An Al self-interstitial in triclinic Al3GaO6 (space group P-1) was studied in r2SCAN with HSE06 band edges (remark: further charges may be stable), where its zero phonon line (hole capture at charge +1) equals 3.81 eV, its relaxation energy (hole capture at charge +1) equals 1.43 eV, its mean phonon energy (hole capture at charge +1) equals 84 meV, its lower bound on the Huang Rhys factor (hole capture at charge +1) equals 17.0, its classical barrier to nonradiative capture (hole capture at charge +1) equals 0.99 eV and its emission peak if radiative (hole capture at charge +1) equals 2.38 eV.
A F substitutional on Te in rhombohedral AlCdSbTe (space group R3m) was studied in r2SCAN+rVV10 with HSE06 band edges, where its zero phonon line (hole capture at charge 0) equals 1.02 eV, its relaxation energy (hole capture at charge 0) equals 0.75 eV, its mean phonon energy (hole capture at charge 0) equals 10 meV, its lower bound on the Huang Rhys factor (hole capture at charge 0) equals 71.4 and its classical barrier to nonradiative capture (hole capture at charge 0) equals 0.02 eV.